Simulation summary

With r2SCAN, harmonic, we obtain for Li2TiN2 (P-3m1) a lowest optical phonon frequency ω_opt(Γ) in r2SCAN (< 0 if imaginary) of 112 cm⁻¹, a r2SCAN maximum zone-center phonon frequency without the nonanalytic correction of 699 cm⁻¹, a lowest r2SCAN phonon frequency at zone-boundary points q = G/2 (negative if imaginary) of -142 cm⁻¹, a largest-magnitude imaginary frequency in the r2SCAN phonon spectrum (shown as negative, 0 if none) of -142 cm⁻¹ and a maximum phonon wavenumber at the r2SCAN level of 748 cm⁻¹.